## wurtzite AlN, Ti-Sc pair (Ti_Al–Sc_Al), charge 0, spin 1/2, about Cs symmetry, nucleus: Al with 4 N at 1.88 to 1.91 Å, 2.98 Å from the atom with the most spin, mean of 2 alike
DD-PBE0 on HSE06 geometries results
remark: the sign means little, as η is near 1
²⁷Al quadrupolar coupling constant: 2.66 MHz